Calculated properties

C₃N₄Zr₈ in C2/m, No. 12 was studied in r²SCAN with the coupling to phonons, where its Sommerfeld constant γ from r2SCAN equals 7.99 mJ/(mol K²).
Sc4Ni2InSi4 in C2/m was studied in r²SCAN with the coupling to phonons, where its Sommerfeld constant γ from r2SCAN equals 10.70 mJ/(mol K²).
Within r²SCAN with the coupling to phonons, Ba₂CaGe₂N₂ in P2₁/m, No. 11 is found to have a Sommerfeld constant γ from r2SCAN of 3.37 mJ/(mol K²).
Within r²SCAN with the coupling to phonons, Ge₃LaMo in P6₃/mmc, No. 194 is found to have a Sommerfeld constant γ from r2SCAN of 7.99 mJ/(mol K²).
AgAs₂Ca in Pnma, No. 62 was studied in r²SCAN with the coupling to phonons, where its Sommerfeld constant γ from r2SCAN equals 7.83 mJ/(mol K²).
C₅Hf₅Ti in C2/m, No. 12 was studied in r²SCAN with the coupling to phonons, where its Sommerfeld constant γ from r2SCAN equals 10.41 mJ/(mol K²).